We ran GGA-PBEsol on W on In's site in ZnInGaO4 in R3m (ordered model, charge +2, 1 unpaired electron) (remark: its small supercell probably lowers the symmetry; sensitive to a small gap between the defect's levels) and found that its smallest eigenvalue of the on-site force-constant matrix of W is 20.6 eV/Å², its intermediate principal on-site spring constant k_mid of tungsten is 30.0 eV/Å² and its on-site force constant of W along the stiffest direction is 30.8 eV/Å².

When the point defect W_{i} in cubic BAs (neutral) is calculated with HSE (remark: from a small supercell, whose images affect the defect strongly), the direction-independent on-site spring constant k of tungsten is 30.6 eV/Å².

When the point defect W_{i} in BN in F-43m (neutral) is calculated with r²SCAN, the smallest eigenvalue of the on-site force-constant matrix of W is 69.0 eV/Å², the intermediate principal on-site spring constant k_mid of tungsten is 72.1 eV/Å² and the on-site force constant of W along the stiffest direction is 81.3 eV/Å².